Simulation summary

Cu6ZnAl3 (space group P3m1); r²SCAN; density: 6.21 g/cm³; energy above competing phases: 224 meV/atom; cohesive energy: 3.55 eV/atom; states at Fermi level: 0.34 per eV per atom
wurtz-stannite Cu2ZnSiS4; r²SCAN; density: 4.04 g/cm³; energy above competing phases: -15 meV/atom; cohesive energy: 3.90 eV/atom; vs measured: density 3.97 g/cm³ (orthorhombic wurtz-stannite, calculated from X-ray cell)
Ti4AlC3 (space group P6_3/mmc); LDA; density: 4.58 g/cm³; energy above competing phases: 1 meV/atom; states at Fermi level: 0.24 per eV per atom
SmPd2Ga2 (space group I4/mmm); r²SCAN; density: 8.97 g/cm³; energy above competing phases: 26 meV/atom; states at Fermi level: 0.67 per eV per atom
Cu6Al5 (space group Cm); r²SCAN; density: 5.85 g/cm³; energy above competing phases: 32 meV/atom; cohesive energy: 3.96 eV/atom; states at Fermi level: 0.20 per eV per atom
YAsP4 (space group P2_1/m); r2SCAN+rVV10; density: 3.82 g/cm³; energy above competing phases: 15 meV/atom; cohesive energy: 4.25 eV/atom
Rb3Pd4F12 (space group Im-3m); r2SCAN+rVV10; density: 5.07 g/cm³; energy above competing phases: 38 meV/atom; cohesive energy: 3.63 eV/atom; states at Fermi level: 0.41 per eV per atom
Sn(SCN)F (space group Pnma); rev-vdW-DF2; density: 3.30 g/cm³
Zn2PN3 (space group Cmc21); r2SCAN+rVV10; density: 5.44 g/cm³; energy above competing phases: -208 meV/atom; cohesive energy: 4.14 eV/atom
Sc3TlB (space group Pm-3m); r²SCAN; density: 5.69 g/cm³; energy above competing phases: 70 meV/atom; cohesive energy: 4.51 eV/atom; states at Fermi level: 0.78 per eV per atom
Mg2Rh5SiB2 (space group P4/mbm); r²SCAN; density: 8.23 g/cm³; energy above competing phases: -101 meV/atom; cohesive energy: 5.52 eV/atom; states at Fermi level: 0.18 per eV per atom
Ag2HgSiTe2Se2 (space group C2); r2SCAN+rVV10; density: 6.44 g/cm³; energy above competing phases: 67 meV/atom; cohesive energy: 2.98 eV/atom